Computed values

formula  case  theory  remark  result
amorphous 1:3:2 indium-gallium-zinc oxide  O atom (bonded to 1 In, 1 Ga and 2 Zn at 1.86 to 2.32 Å), defect-free, quenched sample 7  HSE06 on r²SCAN geometries  such values missed their lab check; a learned potential made the glass  ¹⁷O quadrupole coupling C_Q (eQV_zz/h) -2.27 MHz
InGaZnO4 with an amorphous structure  O atom (bonded to 3 In; 3.02 Å from the defect) at an O vacancy holding two H (charge 0; as two H on metals; the missing O was bonded to 1 In, 1 Ga and 1 Zn; nearest metals Ga at 1.9 Å, Zn at 2.3 Å, In at 2.5 Å, Ga at 2.8 Å and Ga at 3.1 Å)  LAK on r²SCAN geometries  such values missed their lab check; a learned potential made the glass; includes a lasting rearrangement of the glass  ¹⁷O quadrupole coupling C_Q (eQV_zz/h) 4.31 MHz
a-InGaO (In:Ga = 1:1)  O atom (bonded to 1 In and 2 Ga; 3.90 Å from the defect) at interstitial H (charge +1; as a hydroxyl; nearest metals Ga at 2.4 Å, In at 2.6 Å, In at 2.6 Å, In at 2.9 Å and In at 3.2 Å)  DFT-r2SCAN  such values missed their lab check; a learned potential made the glass  ¹⁷O quadrupole coupling C_Q (eQV_zz/h) -4.28 MHz; EFG asymmetry parameter η 0.86
amorphous 4:2:3 indium-gallium-zinc oxide  O atom (bonded to 3 In and 1 Ga; to 3 In without the defect; 3.32 Å from the defect) at an O vacancy (charge +2; the missing O was bonded to 2 In, 1 Ga and 1 Zn; nearest metals Zn at 1.8 Å, Ga at 2.5 Å, In at 2.6 Å, In at 2.7 Å and Zn at 3.5 Å)  HSE06 on r²SCAN geometries  such values missed their lab check; a learned potential made the glass; the structure isn't a minimum in HSE06  ¹⁷O quadrupole coupling C_Q (eQV_zz/h) 1.46 MHz